{"compound": "LaIrCo2", "space_group": "C2/m", "method": "DFT-PBEsol", "remark": "doubtful: it relaxed to a cell whose proportions differ from the given one's by over 8%", "bulk modulus B_0 [GPa]": 129}
{"compound": "CoNbO3", "space_group": "R-3", "method": "DFT-PBEsol", "remark": "not the ground state", "bulk modulus B_0 [GPa]": 166}
{"compound": "CsZnScF6", "space_group": "P312", "method": "SevenNet-l3i5 (machine-learned potential)", "bulk modulus B_0 [GPa]": 29}
{"compound": "rhombohedral Ir1 Li1 O2", "space_group": "R-3m", "method": "DFT-PBEsol", "bulk modulus B_0 [GPa]": 124}
{"compound": "tetragonal In1 Pt2 Sc3", "space_group": "P4/mmm", "method": "DFT-PBEsol", "bulk modulus B_0 [GPa]": 90}
{"compound": "rhombohedral Ge7 Pb1", "space_group": "R3", "method": "GFN1-xTB (tight binding)", "bulk modulus B_0 [GPa]": 61}
{"compound": "Zr3SiC", "space_group": "Pm-3m", "method": "DFT-PBEsol", "bulk modulus B_0 [GPa]": 151}
{"compound": "monoclinic Cd1 Hg3 S1 Te4 Zn1", "space_group": "Cm", "method": "MACE-MPA-0 (machine-learned potential)", "bulk modulus B_0 [GPa]": 37}
{"compound": "trigonal Br6 Ca1 La1 Na1", "space_group": "P3", "method": "DFT-PBEsol", "bulk modulus B_0 [GPa]": 35}
{"compound": "rhombohedral Cd1 Mg1 S3 Zn1", "space_group": "R3m", "method": "DFT-PBEsol", "bulk modulus B_0 [GPa]": 64}
{"compound": "tetragonal Cs1 Ga1 Te2", "space_group": "P42/m", "method": "DFT (LDA)", "bulk modulus B_0 [GPa]": 12}
{"compound": "TaNb3S8", "space_group": "R3m", "method": "rVV10", "bulk modulus B_0 [GPa]": 52}
{"compound": "rhombohedral ordered In0.8Ga0.2N", "space_group": "R-3m", "method": "DFT-PBEsol", "bulk modulus B_0 [GPa]": 185}
{"compound": "triclinic Sb2 Se5 Si2 Te1", "space_group": "P1", "method": "rVV10", "bulk modulus B_0 [GPa]": 29}
{"compound": "SrAg2Al3", "space_group": "P6/mmm", "method": "PET-OMAD-S (machine-learned potential)", "bulk modulus B_0 [GPa]": 72}
{"compound": "triclinic As1 N4 O4 Sb3", "space_group": "P1", "method": "DFT-PBEsol", "bulk modulus B_0 [GPa]": 24}
{"compound": "Zn2SnSiAs4", "space_group": "I-42m", "method": "MACE-MPA-0 (machine-learned potential)", "bulk modulus B_0 [GPa]": 66}
{"compound": "trigonal Ag2 Ir1 Sc3", "space_group": "P-3m1", "method": "DFT (LDA)", "bulk modulus B_0 [GPa]": 128}
{"compound": "tetragonal Ge1 Mg2 N4 Si1", "space_group": "I-4", "method": "PET-OMAD-S+D3(BJ) (machine-learned potential)", "bulk modulus B_0 [GPa]": 169}
{"compound": "Ca2PCl", "space_group": "R-3m", "method": "DFT-PBEsol", "bulk modulus B_0 [GPa]": 39}
{"compound": "orthorhombic Al1 As3 In3 Sb1", "space_group": "Pmm2", "method": "DFT-PBEsol", "bulk modulus B_0 [GPa]": 55}
{"compound": "tetragonal Ag1 Ba2 N1 Pt1", "space_group": "P4/mmm", "method": "DFT-HSE06", "bulk modulus B_0 [GPa]": 58}
{"compound": "trigonal F6 Na1 Ru1", "space_group": "P312", "method": "DFT-PBEsol", "bulk modulus B_0 [GPa]": 17}
{"compound": "tetragonal Cu5 Ni1 Sn2", "space_group": "I4/mmm", "method": "PET-OMat-S (machine-learned potential)", "bulk modulus B_0 [GPa]": 115}